Relaxed structures from a DFT study of the etch step (*O)3SiF + HF(g) + NH3(g) → (*O)2SiF2 + *OH + NH3(g) (HF breaking the Si-O back bond, with NH3 as the proton's relay) on amorphous SiO2 with 4.1 F per nm²

They can include metastable forms, forms that only their symmetry keeps from distorting, and reference structures, such as a clean host or a free molecule. Many lattices were held, and may come from another functional. Learned potentials proposed many of the starting structures, and made any amorphous part.

A slab (7 F, 10 H, 1 N, 54 O and 29 Si atoms), relaxed in r2SCAN+rVV10 with the first 34 atoms held:
101
Lattice="12.0481 0 0 -0.1842 12.0409 0 0 0 25" pbc="T T F"
H 6.495 8.504 6
H 1.397 2.37 6.221
H 5.891 4.253 6.189
H 11.44 11.547 6.235
O 0.269 11.591 6.618
O 0.771 2.226 6.933
O 8.161 3.645 7.092
H 10.633 4.226 7.212
Si 6.606 3.958 7.436
Si 6.571 8.685 7.449
Si 0.771 0.764 7.654
O 7.192 10.182 7.744
H 2.94 4.14 7.884
Si 9.444 3.98 8.027
O 5.941 2.668 8.148
O 7.549 7.546 8.092
O 5.076 8.57 8.086
O 2.237 0.405 8.21
O 6.488 5.182 8.481
O 9.145 0.083 8.704
O 11.695 0.874 8.784
O 9.067 5.368 8.81
O 3.884 10.753 8.875
O 9.703 2.679 8.951
Si 7.654 6.183 8.968
Si 7.948 10.878 9.001
Si 3.326 0.06 9.347
Si 10.2 1.178 9.301
Si 4.285 9.267 9.312
O 8.806 9.659 9.647
O 2.968 8.441 9.835
O 6.863 11.426 10.101
O 5.329 9.28 10.562
O 2.308 11.819 10.685
Si 3.018 4.286 9.33
O 3.002 5.883 9.481
O 4.479 1.161 9.609
Si 5.366 2.509 9.672
O 4.385 3.749 10.002
O 1.8 3.585 10.143
O 7.298 6.463 10.517
Si 2.839 7.026 10.575
O 6.612 2.687 10.715
O 10.328 1.084 10.904
Si 9.194 9.484 11.218
O 1.387 6.815 11.278
O 11.701 3.299 11.511
O 10.685 9.994 11.481
Si 1.266 3.31 11.647
O 4.119 7.028 11.595
O 9.002 7.969 11.741
Si 7.094 11.485 11.711
O 9.044 3.178 11.757
Si 10.448 2.363 11.902
Si 4.963 8.405 11.923
Si 7.599 2.452 11.967
Si 7.661 7.088 11.951
Si 2.009 0.3 12.134
O 7.903 0.873 12.08
O 8.181 10.373 12.096
O 1.889 1.93 12.232
O 0.316 11.815 12.31
F 4.669 1.781 12.395
O 6.395 7.943 12.527
O 1.657 4.586 12.623
H 4.508 4.76 12.743
Si 1.127 6.13 12.727
O 5.86 11.258 12.734
H 4.553 2.712 12.844
Si 11.435 10.602 12.776
O 3.975 9.247 12.881
O 7.981 5.915 13.012
O 11.654 6.139 13.317
O 0.267 9.355 13.313
O 2.694 11.591 13.28
O 10.747 1.83 13.388
N 4.448 4.024 13.443
O 7.152 2.845 13.488
O 1.898 7.151 13.745
H 3.569 4.153 13.934
O 10.388 11.241 13.858
Si 3.342 10.276 13.969
H 5.207 4.169 14.1
Si 10.302 0.698 14.44
Si 1.131 8.474 14.36
Si 5.895 11.361 14.367
F 9.238 4.231 14.546
Si 8.539 5.645 14.487
O 8.779 1.036 14.843
Si 7.412 1.896 14.795
O 6.217 0.825 14.902
Si 11.265 6.511 14.87
O 9.665 6.709 14.944
O 2.278 9.465 14.902
F 7.105 10.499 14.894
O 4.531 10.75 14.944
O 0.025 7.829 15.371
F 7.335 5.669 15.489
F 11.188 0.846 15.73
F 11.69 5.306 15.789
F 7.32 2.842 16.044

A slab (7 F, 10 H, 1 N, 54 O and 29 Si atoms), relaxed in r2SCAN+rVV10 with the first 34 atoms held:
101
Lattice="12.0481 0 0 -0.1842 12.0409 0 0 0 25" pbc="T T F"
H 6.495 8.504 6
H 1.397 2.37 6.221
H 5.891 4.253 6.189
H 11.44 11.547 6.235
O 0.269 11.591 6.618
O 0.771 2.226 6.933
O 8.161 3.645 7.092
H 10.633 4.226 7.212
Si 6.606 3.958 7.436
Si 6.571 8.685 7.449
Si 0.771 0.764 7.654
O 7.192 10.182 7.744
H 2.94 4.14 7.884
Si 9.444 3.98 8.027
O 5.941 2.668 8.148
O 7.549 7.546 8.092
O 5.076 8.57 8.086
O 2.237 0.405 8.21
O 6.488 5.182 8.481
O 9.145 0.083 8.704
O 11.695 0.874 8.784
O 9.067 5.368 8.81
O 3.884 10.753 8.875
O 9.703 2.679 8.951
Si 7.654 6.183 8.968
Si 7.948 10.878 9.001
Si 3.326 0.06 9.347
Si 10.2 1.178 9.301
Si 4.285 9.267 9.312
O 8.806 9.659 9.647
O 2.968 8.441 9.835
O 6.863 11.426 10.101
O 5.329 9.28 10.562
O 2.308 11.819 10.685
Si 3.004 4.294 9.33
O 3.025 5.892 9.463
O 4.472 1.167 9.66
Si 5.367 2.518 9.665
O 4.366 3.741 10.008
O 1.787 3.615 10.161
O 7.301 6.468 10.518
Si 2.849 7.023 10.569
O 6.537 2.69 10.777
O 10.407 1.127 10.897
Si 9.194 9.503 11.223
O 1.403 6.778 11.27
O 10.677 10.04 11.487
O 11.755 3.3 11.64
O 4.125 7.027 11.598
O 9.072 3.211 11.743
Si 1.317 3.312 11.687
O 9.018 7.978 11.734
Si 7.123 11.524 11.713
O 8.015 0.9 11.873
Si 7.678 7.102 11.947
Si 4.972 8.409 11.916
Si 10.463 2.367 11.951
Si 7.643 2.453 11.959
Si 2.016 0.288 12.144
O 8.147 10.353 12.1
O 2.011 1.933 12.217
O 0.328 11.836 12.37
O 6.394 7.932 12.528
O 1.786 4.587 12.652
Si 1.184 6.123 12.741
H 5.255 4.497 12.822
Si 11.396 10.64 12.812
O 5.91 11.438 12.785
O 3.992 9.266 12.855
O 7.977 5.934 13.014
O 11.726 6.086 13.345
O 0.232 9.376 13.331
O 2.772 11.626 13.262
O 10.682 1.806 13.433
O 7.054 2.812 13.408
H 3.768 4.433 13.56
N 4.759 4.648 13.7
O 1.94 7.193 13.716
O 10.321 11.252 13.855
H 4.848 5.629 13.96
Si 3.389 10.293 13.966
Si 1.14 8.503 14.345
Si 10.026 0.688 14.419
H 5.213 4.012 14.447
F 9.314 4.236 14.421
Si 5.954 11.405 14.444
O 8.461 0.942 14.505
Si 8.6 5.633 14.463
Si 7.17 2.067 14.927
Si 11.319 6.489 14.889
O 9.721 6.701 14.92
O 2.29 9.498 14.868
F 7.127 10.452 14.89
O 4.587 10.699 14.936
O 6.118 0.812 15.096
F 5.895 3.146 15.419
O 0.08 7.813 15.371
F 7.416 5.631 15.488
F 10.735 0.837 15.818
F 11.731 5.301 15.831
F 8.037 2.664 16.129

A slab (7 F, 10 H, 1 N, 54 O and 29 Si atoms), relaxed in r2SCAN+rVV10 with the first 34 atoms held:
101
Lattice="12.0481 0 0 -0.1842 12.0409 0 0 0 25" pbc="T T F"
H 6.495 8.504 6
H 1.397 2.37 6.221
H 5.891 4.253 6.189
H 11.44 11.547 6.235
O 0.269 11.591 6.618
O 0.771 2.226 6.933
O 8.161 3.645 7.092
H 10.633 4.226 7.212
Si 6.606 3.958 7.436
Si 6.571 8.685 7.449
Si 0.771 0.764 7.654
O 7.192 10.182 7.744
H 2.94 4.14 7.884
Si 9.444 3.98 8.027
O 5.941 2.668 8.148
O 7.549 7.546 8.092
O 5.076 8.57 8.086
O 2.237 0.405 8.21
O 6.488 5.182 8.481
O 9.145 0.083 8.704
O 11.695 0.874 8.784
O 9.067 5.368 8.81
O 3.884 10.753 8.875
O 9.703 2.679 8.951
Si 7.654 6.183 8.968
Si 7.948 10.878 9.001
Si 3.326 0.06 9.347
Si 10.2 1.178 9.301
Si 4.285 9.267 9.312
O 8.806 9.659 9.647
O 2.968 8.441 9.835
O 6.863 11.426 10.101
O 5.329 9.28 10.562
O 2.308 11.819 10.685
Si 3.003 4.293 9.329
O 3.03 5.892 9.464
O 4.473 1.167 9.66
Si 5.366 2.519 9.664
O 4.364 3.74 10.006
O 1.783 3.617 10.158
O 7.301 6.47 10.518
Si 2.848 7.022 10.568
O 6.544 2.696 10.766
O 10.41 1.134 10.899
Si 9.197 9.508 11.222
O 1.406 6.781 11.274
O 10.679 10.048 11.483
O 11.758 3.304 11.644
O 4.133 7.021 11.598
Si 1.32 3.319 11.688
O 9.021 7.983 11.734
Si 7.126 11.529 11.713
O 9.073 3.216 11.765
O 8.02 0.905 11.853
Si 7.681 7.108 11.945
Si 4.974 8.414 11.919
Si 10.468 2.371 11.958
Si 7.643 2.453 11.951
Si 2.019 0.293 12.143
O 8.148 10.356 12.099
O 2.015 1.938 12.213
O 0.333 11.84 12.376
O 6.396 7.936 12.526
O 1.791 4.592 12.647
Si 1.192 6.124 12.747
H 4.851 5.337 12.821
O 3.988 9.271 12.849
Si 11.395 10.647 12.812
O 5.917 11.451 12.788
O 7.977 5.94 13.014
O 0.222 9.382 13.339
O 2.781 11.637 13.26
O 10.689 1.813 13.442
O 7.014 2.811 13.392
H 5.714 3.938 13.398
O 11.733 6.085 13.356
N 4.951 4.645 13.572
H 4.065 4.155 13.699
O 1.942 7.206 13.713
O 10.311 11.261 13.845
Si 3.393 10.301 13.963
Si 1.142 8.511 14.346
Si 10.008 0.694 14.41
Si 5.958 11.422 14.449
O 8.441 0.957 14.452
F 9.204 4.261 14.518
H 5.203 5.087 14.458
Si 8.568 5.694 14.488
Si 11.319 6.5 14.894
O 9.722 6.735 14.911
O 2.289 9.513 14.864
F 7.135 10.475 14.899
O 4.594 10.7 14.93
Si 7.168 2.081 14.966
O 6.107 0.827 15.103
O 0.088 7.817 15.377
F 6.002 3.187 15.453
F 7.363 5.795 15.488
F 10.69 0.828 15.822
F 11.698 5.312 15.847
F 8.099 2.562 16.18

A slab (7 F, 10 H, 1 N, 54 O and 29 Si atoms), relaxed in r2SCAN+rVV10 with the first 34 atoms held:
101
Lattice="12.0481 0 0 -0.1842 12.0409 0 0 0 25" pbc="T T F"
H 6.495 8.504 6
H 1.397 2.37 6.221
H 5.891 4.253 6.189
H 11.44 11.547 6.235
O 0.269 11.591 6.618
O 0.771 2.226 6.933
O 8.161 3.645 7.092
H 10.633 4.226 7.212
Si 6.606 3.958 7.436
Si 6.571 8.685 7.449
Si 0.771 0.764 7.654
O 7.192 10.182 7.744
H 2.94 4.14 7.884
Si 9.444 3.98 8.027
O 5.941 2.668 8.148
O 7.549 7.546 8.092
O 5.076 8.57 8.086
O 2.237 0.405 8.21
O 6.488 5.182 8.481
O 9.145 0.083 8.704
O 11.695 0.874 8.784
O 9.067 5.368 8.81
O 3.884 10.753 8.875
O 9.703 2.679 8.951
Si 7.654 6.183 8.968
Si 7.948 10.878 9.001
Si 3.326 0.06 9.347
Si 10.2 1.178 9.301
Si 4.285 9.267 9.312
O 8.806 9.659 9.647
O 2.968 8.441 9.835
O 6.863 11.426 10.101
O 5.329 9.28 10.562
O 2.308 11.819 10.685
Si 2.941 4.265 9.348
O 2.966 5.864 9.499
Si 5.346 2.52 9.646
O 4.477 1.152 9.657
O 4.306 3.702 10.006
O 1.702 3.581 10.175
O 7.348 6.491 10.522
Si 2.851 7.025 10.583
O 6.588 2.674 10.653
O 10.268 1.029 10.902
Si 9.274 9.541 11.199
O 1.437 6.802 11.343
O 10.831 9.893 11.381
O 4.148 7.039 11.582
Si 1.265 3.247 11.714
Si 7.17 11.568 11.71
O 9.032 3.137 11.846
O 11.709 3.067 11.788
O 8.996 8.068 11.787
Si 4.993 8.412 11.921
Si 10.35 2.202 12.026
Si 7.489 2.592 12.013
Si 7.7 7.119 11.961
Si 2.054 0.283 12.147
O 8.418 10.608 12.051
O 7.721 0.998 12.188
O 2.045 1.912 12.242
O 0.359 11.805 12.317
O 6.413 7.946 12.527
O 1.692 4.532 12.652
Si 11.641 10.431 12.666
Si 1.204 6.084 12.779
O 6.001 11.117 12.752
O 4.024 9.243 12.907
H 4.537 5.468 13.04
O 8.053 5.963 13.016
O 0.621 9.243 13.048
O 6.814 3.257 13.277
O 11.724 6.13 13.337
O 2.794 11.614 13.273
H 5.953 3.816 13.364
O 10.404 1.484 13.468
N 4.739 4.749 13.73
O 2.015 7.053 13.825
H 3.873 4.249 13.901
O 10.668 10.868 13.893
Si 3.433 10.303 13.987
Si 1.28 8.448 14.303
Si 6.133 11.029 14.377
Si 10.708 0.317 14.53
F 9.326 4.208 14.486
Si 8.61 5.606 14.472
H 4.996 5.218 14.594
F 7.034 9.792 14.762
Si 11.321 6.572 14.866
O 2.364 9.48 14.91
O 4.64 10.797 14.936
O 6.968 0.297 15.034
O 9.72 6.691 14.954
F 0.027 0.66 15.242
O 0.049 7.954 15.251
F 7.425 5.601 15.499
O 9.554 0.286 15.644
F 11.82 5.451 15.854
Si 8.088 0.741 16.101
F 8.016 2.293 16.289
F 7.781 0.073 17.487

A slab (7 F, 10 H, 1 N, 54 O and 29 Si atoms), relaxed in r2SCAN+rVV10 with the first 34 atoms held:
101
Lattice="12.0481 0 0 -0.1842 12.0409 0 0 0 25" pbc="T T F"
H 6.495 8.504 6
H 1.397 2.37 6.221
H 5.891 4.253 6.189
H 11.44 11.547 6.235
O 0.269 11.591 6.618
O 0.771 2.226 6.933
O 8.161 3.645 7.092
H 10.633 4.226 7.212
Si 6.606 3.958 7.436
Si 6.571 8.685 7.449
Si 0.771 0.764 7.654
O 7.192 10.182 7.744
H 2.94 4.14 7.884
Si 9.444 3.98 8.027
O 5.941 2.668 8.148
O 7.549 7.546 8.092
O 5.076 8.57 8.086
O 2.237 0.405 8.21
O 6.488 5.182 8.481
O 9.145 0.083 8.704
O 11.695 0.874 8.784
O 9.067 5.368 8.81
O 3.884 10.753 8.875
O 9.703 2.679 8.951
Si 7.654 6.183 8.968
Si 7.948 10.878 9.001
Si 3.326 0.06 9.347
Si 10.2 1.178 9.301
Si 4.285 9.267 9.312
O 8.806 9.659 9.647
O 2.968 8.441 9.835
O 6.863 11.426 10.101
O 5.329 9.28 10.562
O 2.308 11.819 10.685
Si 3.016 4.286 9.33
O 2.998 5.882 9.484
O 4.479 1.161 9.608
Si 5.366 2.509 9.671
O 4.384 3.748 10.002
O 1.799 3.582 10.142
O 7.299 6.462 10.518
Si 2.837 7.027 10.576
O 6.608 2.687 10.717
O 10.329 1.086 10.904
Si 9.194 9.482 11.218
O 1.386 6.819 11.281
O 11.699 3.303 11.514
O 10.686 9.99 11.482
Si 1.265 3.311 11.648
O 4.118 7.03 11.596
O 9.002 7.968 11.743
Si 7.094 11.484 11.711
O 9.043 3.178 11.76
Si 10.448 2.364 11.903
Si 4.962 8.406 11.924
Si 7.598 2.452 11.967
Si 7.66 7.089 11.952
Si 2.008 0.3 12.134
O 7.904 0.873 12.078
O 8.182 10.372 12.096
O 1.885 1.93 12.233
O 0.315 11.813 12.31
F 4.66 1.759 12.391
O 6.394 7.944 12.527
O 1.661 4.587 12.621
H 4.512 4.743 12.73
Si 1.13 6.131 12.73
O 5.863 11.257 12.736
H 4.542 2.69 12.837
Si 11.434 10.601 12.776
O 3.973 9.248 12.881
O 7.977 5.918 13.018
O 11.658 6.135 13.324
O 0.268 9.354 13.316
O 2.693 11.591 13.28
O 10.748 1.829 13.389
N 4.449 4.008 13.431
O 7.147 2.843 13.488
O 1.9 7.152 13.747
H 3.578 4.15 13.931
O 10.387 11.24 13.858
Si 3.341 10.277 13.97
H 5.221 4.14 14.078
Si 10.301 0.696 14.44
Si 1.132 8.475 14.363
Si 5.896 11.36 14.37
F 9.235 4.233 14.55
Si 8.541 5.649 14.491
O 8.777 1.036 14.84
Si 7.411 1.895 14.796
O 6.216 0.824 14.904
Si 11.269 6.511 14.876
O 9.669 6.711 14.945
O 2.278 9.467 14.905
F 7.105 10.498 14.899
O 4.53 10.75 14.945
O 0.029 7.829 15.376
F 7.342 5.676 15.499
F 11.183 0.843 15.732
F 11.689 5.309 15.802
F 7.32 2.842 16.044

A slab (7 F, 10 H, 1 N, 54 O and 29 Si atoms), relaxed in r2SCAN+rVV10 with the first 34 atoms held:
101
Lattice="12.0481 0 0 -0.1842 12.0409 0 0 0 25" pbc="T T F"
H 6.495 8.504 6
H 1.397 2.37 6.221
H 5.891 4.253 6.189
H 11.44 11.547 6.235
O 0.269 11.591 6.618
O 0.771 2.226 6.933
O 8.161 3.645 7.092
H 10.633 4.226 7.212
Si 6.606 3.958 7.436
Si 6.571 8.685 7.449
Si 0.771 0.764 7.654
O 7.192 10.182 7.744
H 2.94 4.14 7.884
Si 9.444 3.98 8.027
O 5.941 2.668 8.148
O 7.549 7.546 8.092
O 5.076 8.57 8.086
O 2.237 0.405 8.21
O 6.488 5.182 8.481
O 9.145 0.083 8.704
O 11.695 0.874 8.784
O 9.067 5.368 8.81
O 3.884 10.753 8.875
O 9.703 2.679 8.951
Si 7.654 6.183 8.968
Si 7.948 10.878 9.001
Si 3.326 0.06 9.347
Si 10.2 1.178 9.301
Si 4.285 9.267 9.312
O 8.806 9.659 9.647
O 2.968 8.441 9.835
O 6.863 11.426 10.101
O 5.329 9.28 10.562
O 2.308 11.819 10.685
Si 3.009 4.292 9.33
O 2.998 5.888 9.48
O 4.473 1.154 9.657
Si 5.36 2.509 9.661
O 4.367 3.726 9.98
O 1.789 3.595 10.15
O 7.345 6.474 10.516
Si 2.838 7.027 10.579
O 6.54 2.565 10.774
O 10.343 1.105 10.904
Si 9.181 9.484 11.223
O 1.387 6.805 11.288
O 10.668 10.019 11.495
O 11.723 3.289 11.569
O 4.096 7.052 11.609
Si 1.294 3.314 11.666
Si 7.112 11.515 11.709
O 9.031 3.199 11.77
O 9.003 7.98 11.75
Si 10.438 2.375 11.915
Si 4.981 8.39 11.918
Si 7.589 2.467 11.997
Si 7.676 7.061 11.969
Si 2.005 0.29 12.133
O 7.96 0.886 12.08
O 8.158 10.37 12.101
O 1.957 1.925 12.221
F 5.832 4.858 12.203
O 0.324 11.809 12.357
O 6.404 7.922 12.533
O 1.705 4.579 12.644
Si 1.166 6.119 12.742
O 5.858 11.363 12.735
Si 11.419 10.598 12.798
O 4.021 9.263 12.885
H 5.31 4.97 13.062
O 8.123 5.976 13.071
O 0.246 9.341 13.332
O 2.754 11.62 13.26
O 10.71 1.828 13.402
O 11.708 6.12 13.372
O 7.122 2.789 13.524
O 1.941 7.165 13.743
O 10.379 11.239 13.884
Si 3.373 10.288 13.957
N 4.548 5.165 14.339
H 3.992 6.016 14.311
Si 1.153 8.481 14.36
Si 5.916 11.365 14.376
Si 10.292 0.698 14.464
H 3.908 4.396 14.512
F 9.221 4.216 14.621
Si 8.603 5.667 14.55
Si 7.411 1.889 14.847
F 7.128 10.476 14.845
O 8.777 1.027 14.902
Si 11.353 6.484 14.934
O 2.29 9.495 14.879
O 4.553 10.747 14.949
O 6.223 0.807 14.971
H 5.182 5.23 15.13
O 9.76 6.668 15.067
O 0.102 7.818 15.413
F 7.388 5.751 15.545
F 11.201 0.852 15.739
F 11.824 5.282 15.837
F 7.315 2.843 16.091

A slab (7 F, 10 H, 1 N, 54 O and 29 Si atoms), relaxed in r2SCAN+rVV10 with the first 34 atoms held:
101
Lattice="12.0481 0 0 -0.1842 12.0409 0 0 0 25" pbc="T T F"
H 6.495 8.504 6
H 1.397 2.37 6.221
H 5.891 4.253 6.189
H 11.44 11.547 6.235
O 0.269 11.591 6.618
O 0.771 2.226 6.933
O 8.161 3.645 7.092
H 10.633 4.226 7.212
Si 6.606 3.958 7.436
Si 6.571 8.685 7.449
Si 0.771 0.764 7.654
O 7.192 10.182 7.744
H 2.94 4.14 7.884
Si 9.444 3.98 8.027
O 5.941 2.668 8.148
O 7.549 7.546 8.092
O 5.076 8.57 8.086
O 2.237 0.405 8.21
O 6.488 5.182 8.481
O 9.145 0.083 8.704
O 11.695 0.874 8.784
O 9.067 5.368 8.81
O 3.884 10.753 8.875
O 9.703 2.679 8.951
Si 7.654 6.183 8.968
Si 7.948 10.878 9.001
Si 3.326 0.06 9.347
Si 10.2 1.178 9.301
Si 4.285 9.267 9.312
O 8.806 9.659 9.647
O 2.968 8.441 9.835
O 6.863 11.426 10.101
O 5.329 9.28 10.562
O 2.308 11.819 10.685
Si 3.002 4.303 9.325
O 3.022 5.901 9.447
O 4.48 1.157 9.654
Si 5.351 2.518 9.656
O 4.362 3.739 9.992
O 1.772 3.636 10.141
O 7.312 6.449 10.521
Si 2.855 7.019 10.567
O 6.538 2.643 10.765
O 10.337 1.103 10.907
Si 9.18 9.485 11.226
O 1.412 6.788 11.277
O 10.649 10.031 11.517
O 11.74 3.268 11.583
O 4.137 7.024 11.576
Si 1.311 3.315 11.667
O 9.014 7.964 11.736
Si 7.099 11.498 11.707
O 9.047 3.188 11.768
Si 10.457 2.36 11.935
Si 4.984 8.381 11.914
O 7.939 0.879 12.042
Si 7.606 2.456 11.961
Si 7.678 7.075 11.954
Si 1.995 0.299 12.139
O 8.136 10.348 12.107
O 2.013 1.934 12.157
O 0.303 11.824 12.269
O 6.418 7.938 12.52
O 1.719 4.577 12.642
Si 1.183 6.114 12.739
O 5.846 11.359 12.735
Si 11.419 10.641 12.801
O 4.032 9.222 12.906
O 8.004 5.916 13.026
O 2.778 11.572 13.197
O 11.709 6.103 13.339
O 0.248 9.385 13.329
O 10.688 1.844 13.438
O 7.054 2.825 13.448
O 1.919 7.19 13.726
Si 3.356 10.263 13.943
O 10.39 11.276 13.902
Si 1.129 8.492 14.347
Si 5.875 11.395 14.371
Si 10.235 0.716 14.49
Si 8.537 5.669 14.514
F 1.172 0.945 14.628
F 9.157 4.22 14.604
O 8.664 1.021 14.775
Si 7.335 1.926 14.779
O 6.113 0.866 14.926
Si 11.308 6.492 14.879
O 9.709 6.692 14.944
O 2.277 9.492 14.886
F 7.095 10.554 14.896
O 4.519 10.763 14.949
H 1.937 1.023 15.293
O 0.053 7.823 15.374
F 7.354 5.787 15.531
H 3.963 1.234 15.797
F 11.721 5.304 15.829
F 10.899 0.866 15.903
F 7.259 2.869 16.03
N 3.061 1.121 16.253
H 3.121 0.282 16.82
H 2.93 1.909 16.879

A slab (7 F, 10 H, 1 N, 54 O and 29 Si atoms), relaxed in r2SCAN+rVV10 with the first 34 atoms held:
101
Lattice="12.0481 0 0 -0.1842 12.0409 0 0 0 25" pbc="T T F"
H 6.495 8.504 6
H 1.397 2.37 6.221
H 5.891 4.253 6.189
H 11.44 11.547 6.235
O 0.269 11.591 6.618
O 0.771 2.226 6.933
O 8.161 3.645 7.092
H 10.633 4.226 7.212
Si 6.606 3.958 7.436
Si 6.571 8.685 7.449
Si 0.771 0.764 7.654
O 7.192 10.182 7.744
H 2.94 4.14 7.884
Si 9.444 3.98 8.027
O 5.941 2.668 8.148
O 7.549 7.546 8.092
O 5.076 8.57 8.086
O 2.237 0.405 8.21
O 6.488 5.182 8.481
O 9.145 0.083 8.704
O 11.695 0.874 8.784
O 9.067 5.368 8.81
O 3.884 10.753 8.875
O 9.703 2.679 8.951
Si 7.654 6.183 8.968
Si 7.948 10.878 9.001
Si 3.326 0.06 9.347
Si 10.2 1.178 9.301
Si 4.285 9.267 9.312
O 8.806 9.659 9.647
O 2.968 8.441 9.835
O 6.863 11.426 10.101
O 5.329 9.28 10.562
O 2.308 11.819 10.685
Si 3.018 4.286 9.33
O 3.001 5.883 9.481
O 4.479 1.161 9.607
Si 5.366 2.509 9.671
O 4.385 3.748 10.002
O 1.8 3.585 10.143
O 7.299 6.462 10.519
Si 2.839 7.026 10.575
O 6.611 2.688 10.715
O 10.327 1.086 10.904
Si 9.194 9.483 11.218
O 1.388 6.816 11.279
O 11.7 3.301 11.512
O 10.686 9.992 11.482
Si 1.265 3.31 11.647
O 4.12 7.029 11.595
O 9.002 7.969 11.742
Si 7.094 11.484 11.711
O 9.044 3.178 11.76
Si 10.448 2.364 11.903
Si 4.963 8.406 11.923
Si 7.598 2.452 11.967
Si 7.661 7.088 11.953
Si 2.009 0.3 12.134
O 7.902 0.873 12.079
O 8.183 10.374 12.096
O 1.887 1.93 12.232
O 0.315 11.815 12.31
F 4.667 1.759 12.383
O 6.394 7.943 12.527
O 1.658 4.586 12.624
Si 1.129 6.131 12.729
O 5.862 11.254 12.735
H 4.545 2.687 12.843
H 4.553 4.726 12.751
Si 11.434 10.603 12.776
O 3.974 9.247 12.881
O 7.98 5.917 13.017
O 11.657 6.138 13.32
O 0.266 9.356 13.316
O 2.694 11.591 13.28
O 10.749 1.83 13.389
N 4.441 3.99 13.446
O 7.146 2.845 13.487
O 1.899 7.153 13.746
H 3.543 4.143 13.892
O 10.386 11.243 13.857
Si 3.341 10.277 13.97
H 5.173 4.114 14.137
Si 10.301 0.699 14.44
Si 1.131 8.476 14.362
Si 5.896 11.359 14.367
Si 8.54 5.647 14.492
F 9.231 4.23 14.554
O 8.778 1.041 14.842
Si 7.409 1.896 14.794
O 6.216 0.823 14.901
Si 11.271 6.51 14.873
O 9.671 6.706 14.948
O 2.278 9.467 14.904
F 7.106 10.498 14.896
O 4.531 10.748 14.944
O 0.028 7.829 15.374
F 7.338 5.679 15.497
F 11.185 0.844 15.733
F 11.7 5.307 15.794
F 7.31 2.843 16.042

A slab (7 F, 7 H, 54 O and 29 Si atoms), relaxed in r2SCAN+rVV10 with the first 34 atoms held:
97
Lattice="12.0481 0 0 -0.1842 12.0409 0 0 0 25" pbc="T T F"
H 6.495 8.504 6
H 1.397 2.37 6.221
H 5.891 4.253 6.189
H 11.44 11.547 6.235
O 0.269 11.591 6.618
O 0.771 2.226 6.933
O 8.161 3.645 7.092
H 10.633 4.226 7.212
Si 6.606 3.958 7.436
Si 6.571 8.685 7.449
Si 0.771 0.764 7.654
O 7.192 10.182 7.744
H 2.94 4.14 7.884
Si 9.444 3.98 8.027
O 5.941 2.668 8.148
O 7.549 7.546 8.092
O 5.076 8.57 8.086
O 2.237 0.405 8.21
O 6.488 5.182 8.481
O 9.145 0.083 8.704
O 11.695 0.874 8.784
O 9.067 5.368 8.81
O 3.884 10.753 8.875
O 9.703 2.679 8.951
Si 7.654 6.183 8.968
Si 7.948 10.878 9.001
Si 3.326 0.06 9.347
Si 10.2 1.178 9.301
Si 4.285 9.267 9.312
O 8.806 9.659 9.647
O 2.968 8.441 9.835
O 6.863 11.426 10.101
O 5.329 9.28 10.562
O 2.308 11.819 10.685
Si 2.957 4.271 9.35
O 2.985 5.868 9.497
Si 5.345 2.513 9.638
O 4.483 1.147 9.658
O 4.327 3.704 10.007
O 1.723 3.58 10.173
O 7.331 6.462 10.525
O 6.614 2.637 10.632
Si 2.865 7.024 10.59
O 10.265 1.058 10.907
Si 9.228 9.51 11.214
O 1.445 6.799 11.34
O 10.761 9.917 11.436
O 4.158 7.043 11.582
Si 1.281 3.258 11.714
Si 7.13 11.543 11.709
O 11.713 3.108 11.76
O 9.001 8.013 11.76
Si 7.54 2.531 11.949
O 9.035 3.168 11.879
Si 4.99 8.409 11.928
Si 10.378 2.23 12.03
Si 7.679 7.104 11.959
Si 2.03 0.275 12.143
O 8.284 10.492 12.083
O 7.808 0.96 12.171
O 2.012 1.898 12.229
O 0.337 11.79 12.289
O 6.429 7.98 12.525
O 1.705 4.533 12.651
Si 11.599 10.447 12.706
O 5.872 11.299 12.71
Si 1.224 6.08 12.78
O 4.034 9.254 12.912
O 8.01 5.959 13.044
O 0.56 9.246 13.098
O 6.723 3.152 13.197
O 11.738 6.117 13.34
O 2.764 11.599 13.268
O 10.423 1.554 13.486
O 2.019 7.068 13.815
O 10.649 10.936 13.93
F 4.297 2.741 13.999
Si 3.417 10.296 13.989
Si 1.27 8.439 14.319
Si 5.918 11.545 14.332
Si 5.811 2.596 14.396
Si 10.794 0.398 14.557
Si 8.446 5.826 14.582
O 6.14 1.063 14.724
F 8.812 4.323 14.875
Si 11.321 6.554 14.861
O 9.726 6.742 14.929
O 2.358 9.473 14.916
O 4.605 10.841 14.937
F 7.2 10.867 14.925
F 0.211 0.734 15.067
O 0.069 7.908 15.288
F 7.265 6.25 15.516
F 6.064 3.467 15.672
O 9.75 0.379 15.776
F 11.734 5.395 15.845
H 9.525 1.209 16.203
